Computed values

rev-vdW-DF2 gives Ga3NAs2 in P3m1, No. 156 a DOS within ~0.2 eV of EF of 0.097 states/eV per atom. AM05+SOC gives GePbSi3C4Sn in P1 (remark: doubtful: it includes the strain energy of another functional's geometry) a formation energy of 0.46 eV atom⁻¹.